Pb$_4$TiO$_{10}$ in P$\bar{1}$
functional: r²SCAN
bulk modulus: 153 GPa

K$_2$Li$_2$SnTe$_4$ in Ibam
functional: r2SCAN+rVV10
bulk modulus: 18 GPa

Pd5Se8 in F-43m
functional: r2SCAN+rVV10
bulk modulus: 65 GPa

FeCo6 in C2/m
functional: r²SCAN
bulk modulus: 204 GPa